Ta2VPt in P4/mmm by r2SCAN+SOC → average DOS within approximately ±0.2 eV of the Fermi level 0.880 states/eV per atom, average band velocity magnitude at E_F 3.342 10⁵ m/s
Zn5S2Se3 in Imm2, -1.2% uniaxial strain along [010] by PBEsol → softest optical mode frequency at q = 0 (negative if unstable) 53.38 1/cm, mean electronic dielectric constant ε_∞ 6.871, long-wavelength refractive index n_∞ averaged over polarisation directions 2.621
BeHg6Se5Te2 in R3m, #160 by PBEsol → incompressibility 50 GPa
As2OSeS in P1, -0.8% biaxial strain in the (010) plane by PET-MAD-S 1.6+D3(BJ) (machine-learned potential) (remark: without LO-TO splitting) → highest phonon wavenumber at q = 0 (without LO–TO splitting) 700 1/cm
BaAlGaSe4 in Ama2 by MACE-MPA-0 (machine-learned potential) → ΔH_f -1.2 eV atom⁻¹
Y2Mn2CoRuGe4 in C222, #21 by PBEsol → softest optical mode frequency at q = 0 (negative if unstable) 79.38 1/cm
Ti2TaAl5 in Pmmm, #47 by MACE-MPA-0 (machine-learned potential) → softest optical mode frequency at q = 0 (negative if unstable) 124.7 1/cm
LiCaCO3F in P-6m2, #187 by r²SCAN → volume per atom 13 A^3/atom